Calculations on the Ca-Ir-Pt-Sn compound Ca2IrPtSn4 in Amm2 with HISS+SOC yield a volume of 22.1 Å³/atom.

With LDA, we obtain for MgCd3Se4 in P-43m a volume of 27.1 Å³/atom.